Compound	System	Method	Shortest bond between an Ir atom of the adsorbate and an Ir atom of the surface [angstrom]	Minimum bond length from adsorbed-species carbon to surface iridium [angstrom]	r_max(C–C), adsorbate-internal bonds [angstrom]	d_max(Ir-C) within the adsorbate [angstrom]
Ir(EtCp)(chd) adsorbed on Ir(211) precovered with 1.6 (EtCp) per nm²	1.82 nm² cell, chd: 1,3-cyclohexadiene	rev-vdW-DF2	2.64	2.11	1.53	2.33